DFT results

compound & system & functional & remark & result \\
\hline
methylated amorphous SiO2 (a model of SiOCH), with 2.8 Si-CH3 and 1.4 OH per nm², carrying the product of O-H* + Mo(PhEt)2 → O-Mo(PhEt)(PhEt·H)* & reaction Mo(PhEt)(PhEt·H)* + H2 → MoH(PhEt)(PhEt·H)* + H* (with that H on an atom that held the fragment), 1.45 nm² of surface per supercell & HSE06-D3(BJ)//r2SCAN+rVV10 & not checked against measurements; a lower path may exist; one patch of a glass that a learned potential made; the precursor's own reaction is doubtful; the slab may have a lower form & activation energy from the adsorbed state 1.12 eV; ΔE$_{TS}$ (vs. separated reactants) 1.03 eV \\
bare TiN(100) & reaction [C6H13S]* + Mo(CO)6 → [C6H13S]Mo(CO)5* + CO at a full inhibitor layer of hexanethiol (bound by HexSH → C6H13S* + ½ H2; 5.6 per nm²), 1.78 nm² cell, gas at 10 Pa & transition-state theory on optB88-vdW//r2SCAN+rVV10 & not checked against measurements; from a constrained structure, not a true saddle; with estimated vibrations & lg of the reactive collision probability at the surface at 250 °C -60.2 \\
amorphous HfO2 with 6.7 F per nm² & MoCl5 adsorbed on a full inhibitor layer of (dimethylamino)trimethylsilane (bound by SiMe3(NMe2) + F* → C2H6N* + SiC3H9F; 2.5 per nm²), 1.19 nm² cell & HSE06-D3(BJ)//r2SCAN+rVV10 & not checked against measurements; one patch of a glass that a learned potential made; the slab has a lower form & energy change on adsorption of the intact molecule (negative if bound) -1.22 eV \\
W(110) (clean surface) & reaction Si(OH)(OtBu)3 → Si(OtBu)3* + OH* (Si(OH)(OtBu)3 = tris(tert-butoxy)(hydroxy)silane) at a full inhibitor layer of (dimethylamino)trimethylsilane (bound by SiMe3(NMe2) → SiC5H14N* + ½ H2; 2.0 per nm²), less one molecule per cell,, cell footprint 1.48 nm², gas pressure set to 10 Pa & transition-state theory on r2SCAN+rVV10 & not checked against measurements; the product can fall back, so it assumes a further step that takes 1 s; with estimated vibrations & log₁₀ of the net reaction rate per surface site (s⁻¹) at 150 °C, side reactions ignored -2.3; log₁₀ of the net reaction rate per surface site (s⁻¹) at 250 °C, side reactions ignored -3.8; log₁₀ of the net reaction rate per surface site (s⁻¹) at 350 °C, side reactions ignored -5.8 \\